{"compound": "β-Si3N4(0001) with mixed NH2 (6.0 per nm²) and NH (6.0 per nm²) termination", "system": "reaction N-H* + SbCl3 → N-SbCl2* + HCl (first ligand exchange), surface supercell of 1.50 nm²", "method": "HSE06-D3(BJ)//r²SCAN+rVV10", "remark": "not checked against measurements", "adsorption energy before reaction (negative if bound) [eV]": -1.49, "reaction energy (from the separated reactants to the separated products) [eV]": 0.10, "reaction energy (from the separated reactants to the separated products, at the best site found) [eV]": 0.04}
{"compound": "H-Si(110) surface with each top Si atom singly terminated", "system": "etch step (*Si)(*SiH)2Si(OCH3) + HCl(g) → (*Si)(*SiH)SiCl(OCH3) + *SiH2 (HCl breaking the Si-Si chain bond), in-plane cell area of 1.25 nm²", "method": "rev-vdW-DF2//r²SCAN+rVV10", "remark": "not checked against measurements", "adsorption energy before reaction (negative if bound) [eV]": -0.23, "reaction energy (from the separated reactants to the product) [eV]": 0.27}
{"compound": "bare (110) surface of rutile GeO2", "system": "etch step CF3I(g) → CF3 (on 1 O) + I (on 1 Ge) (CF3I breaking its C-I bond), in-plane cell area of 1.07 nm²", "method": "r²SCAN+rVV10", "remark": "not checked against measurements; sensitive to the slab's thickness", "adsorption energy before reaction (negative if bound) [eV]": -0.77, "reaction energy (from the separated reactants to the product) [eV]": -1.90}
{"compound": "α-cristobalite SiO2(101) surface with 4.9 single silanol groups/nm²", "system": "reaction Zr-O-H* + ZrCl4 → Zr-O-ZrCl3* + HCl (next cycle's ligand exchange; following O-H* + ZrCl4 → O-ZrCl3* + HCl and then O-ZrCl3* + H2O → O-ZrCl2(OH)* + HCl and then O-ZrCl2(OH)* + H2O → O-ZrCl(OH)2* + HCl and then O-ZrCl(OH)2* + H2O → O-Zr(OH)3* + HCl; the grafted Zr is bonded to one O and one OH of the surface), simulation cell of area 1.63 nm²", "method": "r²SCAN+rVV10", "remark": "not checked against measurements", "adsorption energy before reaction (negative if bound) [eV]": -1.97, "reaction energy (from the separated reactants to the separated products) [eV]": -0.46, "reaction energy (from the separated reactants to the separated products, at the best site found) [eV]": -0.72, "reaction energy (from the separated reactants to the adsorbed products, before desorption) [eV]": -0.82, "desorption energy of the gaseous product [eV]": 0.37}